{"formula": "In₄AlNP₄", "sg": "R3m", "case": "constrained to the Ga₄AlNP₄ lattice", "xc": "PBEsol0", "calculated minimum vertical band gap [eV]": 1.017}
{"formula": "Sn₂BiTaO₆", "sg": "R3̄", "case": "constrained to the Pb₂BiTaO₆ lattice", "xc": "GGA-PBEsol", "calculated minimum vertical band gap [eV]": 2.010}
{"formula": "PbCdS₂", "sg": "R3̄m", "xc": "GGA-PBE", "calculated minimum vertical band gap [eV]": 1.160}
{"formula": "Pb2HfSnO6", "sg": "Pmm2", "case": "+3.6% biaxial strain in the (001) plane, other dimensions held", "xc": "HSE06@PBE", "calculated minimum vertical band gap [eV]": 3.150}
{"formula": "Ge₂Si", "sg": "P3m1", "xc": "rev-vdW-DF2", "calculated minimum vertical band gap [eV]": 0.494}
{"formula": "NaMnAs", "sg": "P4/nmm", "xc": "r²SCAN", "calculated minimum vertical band gap [eV]": 1.292}
{"formula": "AlCu₂InO₄", "sg": "P3̄m1", "case": "biaxially strained by -1.6% in the (0001) plane", "xc": "HSE", "calculated minimum vertical band gap [eV]": 3.355}
{"formula": "Cs₂Zn₃ZrF₁₂", "sg": "R3̄m", "case": "biaxially strained by +1.2% in the (0001) plane", "xc": "r²SCAN", "calculated minimum vertical band gap [eV]": 4.351}